First-principles data

Compound & Symmetry & Method & Remark & Energy of formation [eV/atom] \\
\hline
SrPdAs₂O₆ & R3m & LDA & - & -1.48 \\
C₈H₁₀FNO & P-1 & LDA & doubtful: it includes the strain energy of another functional's geometry & -0.41 \\
Au₃Cu₂ & P-3m1 & GGA-PBEsol & - & 0.06 \\
ZnIn₂Se₄ & P-42m & PBEsol+D3(BJ) & - & -0.51 \\